Computed values

HSE06 ΔSCF on r²SCAN+rVV10 geometries predicts that an O atom (bonded to C and Al; accepting an H bond from O) of intact adsorbed AlMe2(OiPr) on silicon (100) surface (2×1) whose dimers each carry one hydrogen atom and one OH group, with all the groups on the same side of the row (at a coverage of 0.85/nm²) (remark: its lab check passed, but had no case like this) has a binding energy E_b of the oxygen 1s level with respect to the vacuum level of the surface without adsorbates (calibrated to one measured line) of 535.30 eV.
optB88-vdW//rev-vdW-DF2 gives WI2* → WI* + I* on the Si-terminated tetragonal WSi2(112) surface (remark: the same calculation in rev-vdW-DF2 missed its lab check) an E_TS − E_IS, with the adsorbed reactant as initial state of 0.23 eV.
rev-vdW-DF2//r²SCAN+rVV10 gives the reaction Hf(NO3)4 → HfN4O12* (with its ring open) at a full inhibitor layer of butanethiol (bound by BuSH → C4H9* + S* + ½ H2; 2.7 per nm²) on bare W(110) slab (1.48 nm² surface unit cell) (remark: not checked against measurements; a product has no bond to the surface, and might desorb; other bonds change too) a reaction energy from the separated reactants to the adsorbed products of -5.28 eV.
r²SCAN + Boltzmann transport with a constant relaxation time gives hexagonal PbPdY [P-62m] (structure optimized with r2SCAN) (remark: this method missed its lab check on Hall coefficients for a constant mean free path; so anisotropic that a polycrystal's value can lie far from the mean) an ordinary Hall coefficient R_0 at 295 K in a weak field parallel to a (negative for electron-like carriers) of -0.244 ×10⁻¹⁰ m³/C, a low-field ordinary R_H (295 K, H ∥ c) of 26.6 ×10⁻¹⁰ m³/C and a directionally averaged low-field Hall coefficient R_0 at T = 295 K of 8.69 ×10⁻¹⁰ m³/C.
PBEsol ΔSCF on r²SCAN+rVV10 geometries gives a surface Ir atom (bonded to 9 Ir, and to C of the adsorbate; 1.2 Å below the adsorbate-free surface's top heavy atom; one of 2 alike) beside reacted Mo(CO)6 (split into C5MoO5 (on Ir and O) and CO (on Ir)) on O-covered Ir(111) (0.25 ML, fcc sites, 2×2) (at a coverage of 0.98/nm²) (remark: its lab check passed, but had no case like this; other products may be lower) an Ir 4f7/2 BE (vs. E_F, one-point calibration to experiment) of 60.40 eV and an Ir 4f7/2 chemical shift referenced to the substrate's own Ir 4f7/2 line of -0.40 eV.
optB88-vdW//rev-vdW-DF2 predicts that the reaction Co(tmeda)Cl* → CoCl* + tmeda* on Al/Co-terminated CoAl(110) (tmeda: tetramethylethylenediamine) (remark: the same calculation in rev-vdW-DF2 missed its lab check; only an estimate, as no saddle converged) has an E_TS − E_IS, with the adsorbed reactant as initial state of 0.63 eV.
scalar-relativistic MP2 predicts that the Ga + Os system (two neutral atoms in free space) (lowest state found, E(AB) − E(A) − E(B)) (remark: not checked against measurements) has an interaction energy at a separation of 0.9 Å of 282.0 eV.
PBEsol + Landauer transport gives the C54 TiSi2(001)/S/C54 TiSi2(001) stack with an interfacial S coverage of 6.8 atoms/nm² (bottom → top, 0° between close-packed rows, axes a < b < c) (remark: the same calculation in r2SCAN missed its lab check on sharp joins of pure metals; an idealized interface; a lower structure may exist) an area-normalized resistance of 2.48 fΩ m², a R̄ of 57.2 % and a specific Landauer conductance (per unit area) of 0.2303 ×10¹⁵ S/m².
r²SCAN gives C on Si's site in fluorite-type CoSi2 [Fm-3m] (remark: not checked against measurements) a trace of the relaxation volume tensor of -6.5 Å3, a rate of change of formation energy with (001) in-plane biaxial tensile strain of 64 meV/% and a ∂E_form/∂ε for [100] uniaxial loading with free lateral relaxation, tensile strain positive of 20 meV/%.
r²SCAN on r²SCAN+rVV10 geometries gives a surface F atom (bonded to 2 Ga; 0.5 Å below the surface's top heavy atom; one of 6 alike) of GaN(0001) with a 3:4 ratio of adsorbed F to top-layer Ga (remark: the slab has an unscreened polarization field) a Bader charge on F in the ground state of -0.76 e and a net Bader charge of the core-ionized fluorine atom, core-hole charge included of -0.03 e.
LAK on r²SCAN geometries gives an In atom (neighbours O at 2.13, 2.15, 2.18, 2.18 and 2.36 Å; H at 1.94 Å; nearest metal In at 3.28 Å; 1.94 Å from the defect) at an O vacancy holding one H (charge +1; as H on metal; the missing O was bonded to 4 In; nearest metals In at 2.0 Å, In at 2.1 Å, In at 2.4 Å, In at 2.4 Å and In at 3.7 Å) in In2O3 with an amorphous structure (remark: such values missed their lab check, which had only other elements; a learned potential made the glass) a C_Q (e²qQ/h) of ¹¹⁵In of -125 MHz and an EFG asymmetry parameter η of 0.46.
ωB97X-D3(BJ) gives the product-side complex on the gas-phase silylation pathway from Rh(CH2CHCH2)3 + Si2H6 to Rh(CH2CHCH2)2(SiH3) + SiH3CH2CHCH2 (in the singlet electronic state) an entropy minus the summed entropies of the isolated reactants, all at 1 bar and 298 K of -179.3 J/(mol K), a C···Si separation in the shorter of the additional bonds joining the reactants of 2.76 Å, a Mayer BO (C-Si, shorter additional reactant–reactant bond) of 0.15, a length of the longer additional bond between the reactants (C-Si) of 2.86 Å, a Mayer bond order of the longer additional C-Si bond between the two reactants of 0.12 and a Hirshfeld charge of the first reactant fragment of 0.11 e.
r²SCAN ΔSCF predicts that a vacancy of Al in rhombohedral LaAlO3 [R-3c] (charge -3, atom: O with 1 Al at 1.81 Å and 4 La at 2.39 to 2.73 Å, 2.1 Å from the defect) (remark: such values missed their lab check) has an O 1s core-level binding energy shift from the defect-free crystal of -1.20 eV, an O 1s BE shift due to initial-state effects, relative to the perfect lattice of -1.03 eV and a core-hole screening component of the oxygen 1s XPS chemical shift vs. the defect-free crystal of -0.17 eV.
RPBE//rev-vdW-DF2 predicts that BHI adsorbed on the Mo(321) surface (remark: the same calculation in rev-vdW-DF2 missed its lab check) has a formation energy (gas-phase references: BH3, HI, H2) of -2.28 eV.
transition-state theory on HSE06-D3(BJ)//r²SCAN+rVV10 predicts that the reaction O-H* + AlMe2(OiPr) → O-AlMe2* + iPrOH (AlMe2(OiPr) = isopropoxodimethylaluminium) on a-SiO2 with an OH site density of 4.1 sites/nm² (1.45 nm² supercell, gas pressure 10 Pa) (remark: not checked against measurements; an upper limit; one patch of a glass that a learned potential made; the slab has a lower form) has an activation energy from the local Arrhenius slope for gaseous product desorption at 250 °C of 0.78 eV and a 250 °C desorption rate constant of the gaseous product, as log10(k/s⁻¹) of 9.5.
HSE06 on r²SCAN geometries predicts that an O atom (bonded to 1 In and 2 Ga; 2.81 Å from the defect) at interstitial H (charge -1; as a hydroxyl; nearest metals In at 2.4 Å, In at 2.5 Å, Ga at 2.9 Å, Ga at 2.9 Å and In at 3.1 Å) in amorphous In-Ga-Zn oxide (In:Ga:Zn = 4:2:3) (remark: such values missed their lab check; a learned potential made the glass; it may ionize in a larger cell; metals trap two of the electrons, and in HSE06 such forms are almost never as stable as charge +1; includes a lasting rearrangement of the glass) has a ¹⁷O quadrupole coupling constant (C_Q) of 6.10 MHz.
ωB97M-V//r²SCAN+rVV10 gives HfCl4 adsorbed on a full inhibitor layer of ethanol (bound by EtOH + OH* → C2H5O* + H2O; 5.4 per nm²) on a-Al2O3 with an OH site density of 7.2 sites/nm² (1.11 nm² surface unit cell) (remark: not checked against measurements; one patch of a glass that a learned potential made; the slab has a lower form) an energy change on adsorption of the intact molecule (negative if bound) of -1.18 eV.
rev-vdW-DF2 predicts that an adsorption layer of CH3 on the (210) facet of TiSi (silicon termination, cell edges b < c < a) (0.97 nm² surface supercell) has a φ (coverage 9.2 nm⁻²) of 3.54 eV, an average QTAIM (Bader) charge per adsorbate at 9.2 nm⁻² of -0.62 e, a φ (coverage 12.3 nm⁻²) of 4.36 eV and an average QTAIM (Bader) charge per adsorbate at 12.3 nm⁻² of -0.56 e.
harmonic transition-state theory on optB88-vdW//rev-vdW-DF2 gives SiH* + * → H* + Si* on Cu(111), with * a surface site (remark: the same calculation in rev-vdW-DF2 missed its lab check on barriers) a log10 of the forward rate constant in s⁻¹ at 200 °C of 8.5, a log10 of the forward rate constant in s⁻¹ at 300 °C of 9.3, a log10 of the forward rate constant in s⁻¹ at 400 °C of 9.9 and a log10(k_rev/s⁻¹) at 300 °C, per site at unit coverages of 11.4.
r²SCAN predicts that a freestanding [110]-oriented nanowire, 0.98 nm in diameter, of cubic NTi [Fm-3m] (24 atoms/cell, cell formula Ti12N12) (remark: a lower magnetic state may have been missed; magnetic here, unlike the bulk, perhaps spuriously) has a highest atom-resolved magnetic moment of 0.78 μ_B, a lowest site magnetic moment (largest moment taken as positive) of -0.78 μ_B and a summed site magnetic moments Σm_i per 24-atom cell of 0.02 μ_B.
r²SCAN gives SiGe (space group F-43m) doped with 8.7×10²⁰ cm⁻³ P occupying 3.7% of the Ge sublattice (ordered alloy, periodically repeated neutral dopants, lattice constants fixed at the undoped r2SCAN values, no SOC) (remark: the same calculation in HSE06 missed its lab check; the Fermi level is uncertain) a Fermi level with the valence band maximum set to zero of 1.006 eV.
harmonic transition-state theory on RPBE//rev-vdW-DF2 predicts that the surface reaction CH3C(C)O* → CH3CC* + O* on the Si-terminated MnP-type RhSi(011) surface (axes b < a < c) has a log10 of the forward rate constant in s⁻¹ at 200 °C of -1.2, a log10 of the forward rate constant in s⁻¹ at 300 °C of 1.5, a log10 of the forward rate constant in s⁻¹ at 400 °C of 3.3 and a log10(k_rev/s⁻¹) at 300 °C, per site at unit coverages of 7.6.
r²SCAN-D4//ωB97X-D3(BJ) predicts that the gas-phase dissociation AsMe2(iPr) → AsMe2 + iPr (remark: not checked against measurements) has a BDE(0 K) of 2.26 eV.
r²SCAN predicts that an In atom (neighbours O at 2.07, 2.11, 2.11, 2.14 and 2.21 Å; nearest metal Ga at 3.08 Å) in amorphous phase of InGaZnO4 (270 K/ps quench) (defect-free quenched configuration #7) (remark: not checked against measurements; a learned potential made the glass) has an initial-state In 1s core-level binding energy shift relative to the In average in the defect-free film of 0.07 eV.